First-principles data

Compound; Symmetry; System; Functional; Remark; Result
gaseous TaCl5(OH2); -; name: aquapentachlorotantalum; PBE0-D3(BJ)//ωB97X-D3(BJ); not checked against measurements; "vertical ionization energy 10.30 eV; adiabatic ionization energy 9.66 eV; vertical electron affinity 2.00 eV; adiabatic electron affinity 2.34 eV; anion vertical detachment energy 2.71 eV"
single F-for-O substitution in an amorphous oxide with cation composition In:Ga:Zn = 2:1:1; -; at an O site originally bonded to Ga at 1.87 Å, In at 2.10 Å, In at 2.25 Å; DD-PBE0; "a learned potential made the glass; not checked against measurements; one site in one model"; "reaction energy of filling the O vacancy (negative if favourable) (from ½F2, charge 0 when empty and +1 when filled, Fermi level at the conduction band minimum) -4.33 eV; reaction energy of filling the O vacancy (negative if favourable) (from ½F2, charge +2 when empty and +1 when filled, Fermi level at the conduction band minimum) -4.77 eV"
Ta + Au system (two neutral atoms in free space); -; lowest electronic state found, relative to the separate atoms; scalar-relativistic r²SCAN; "not checked against measurements; lacks spin-orbit coupling, which matters here"; "interaction energy (1.8 Å apart) 4.981 eV; interaction energy (2 Å apart) -0.231 eV; interaction energy (2.2 Å apart) -2.327 eV"
pristine RuAl(110); -; "surface Ru atom (bonded to 6 Al and 4 Ru, and to 2 Cl of the adsorbate; 0.2 Å above the adsorbate-free surface's top heavy atom) beside reacted GeCl4 (split into ClGe (on Ru) and 3 × Cl (on Al and Ru)), coverage 1.00 per nm²"; PBEsol ΔSCF on r²SCAN+rVV10 geometries; "its lab check passed, but had no case like this; other products may be lower"; core-level Ru 3d5/2 binding-energy shift (relative to the substrate's own line) 0.24 eV
thermal ALD of TiAl on Al-terminated γ-TiAl(110) from TiI4, then Al(CH3)2Cl, then H2; -; doses: 10 Pa for 2 s then 100 Pa for 10 s then 100 Pa for 10 s, with 5 s purges; a mean-field microkinetic model on r²SCAN+rVV10//rev-vdW-DF2 (worse than guessing on published processes); "this model missed its lab check; saturation is unsure, as dense layers rebuild the surface; the slab's lower magnetic state isn't used; the cycles deposit an excess of the co-reactant's metal, with solid C favoured; the co-reactant alone keeps depositing its own metal"; "net Al growth per cycle (300 °C) 2.3 atoms/nm²; net Ti growth per cycle (300 °C) 0.00 atoms/nm²; net Al growth per cycle (400 °C) 48 atoms/nm²; net Ti growth per cycle (400 °C) 0.00 atoms/nm²"
rhombohedral BaTiO3; R3m; C on Ba's site, in the growth that favours it most, with chemical potentials relative to the elements of 0 eV for C and -4.23 eV for Ba; r²SCAN with HSE06 band edges; not checked against measurements; "formation energy with Fermi level at valence band top (charge +2) -1.85 eV; formation energy with Fermi level at valence band top (charge 0) 4.79 eV; formation energy with Fermi level in mid gap 2.11 eV"
wurtzite AlN with Sc on 41.7% of the cation sites; -; (0001) film at 0% biaxial strain, one quasi-random Al28Sc20N48 cell, single domain; GGA-PBEsol; "not checked against measurements; functionals disagree widely"; piezoelectric constant d33,f of a clamped film (along its normal) 22.40 pm/V
zinc monoxide; P63mc, #186; wurtzite structure, in shear on (0001) along [2-1-10], other stresses relaxed; r²SCAN; -; "strain energy (at 1.4% shear strain) 0.3 meV/atom; strain energy (at 3.5% shear strain) 1.8 meV/atom; strain energy (at 7% shear strain) 6.9 meV/atom; strain energy (at 10.5% shear strain) 15.3 meV/atom; strain energy (at 14% shear strain) 26.7 meV/atom; strain energy (at 17.5% shear strain) 40.9 meV/atom"